Computed values

[PBEsol on HSE06 geometries] monoclinic hafnium oxide, substitutional palladium impurity at the hafnium site, charge +2, spin 1, about C1 symmetry, nucleus: O with 3 Hf at 2.03 to 2.19 Å, 2.7 Å from the atom with the most spin: isotropic hyperfine parameter a for ¹⁷O = -3.96 MHz, ¹⁷O anisotropic HFCC A_aniso (A∥ = A_iso + 2A_aniso) = -7.49 MHz, e²qQ/h for ¹⁷O = -1.65 MHz, spin density integrated over the atom's Voronoi cell = 0.102 electrons